Computed values

RPBE//rev-vdW-DF2 run on cyclo-CCCH₂CH₂CCCH₂CH adsorbed on Ir(100) (remark: the same calculation in rev-vdW-DF2 missed its lab check) finished: formation energy (against CH4(g) and H2(g)) = 9.31 eV
rev-vdW-DF2 run on SiHSi on Rh(100) (remark: this method missed its lab check; an adsorbate has partly split) finished: formation energy (against SiH4(g) and H2(g)) = -4.67 eV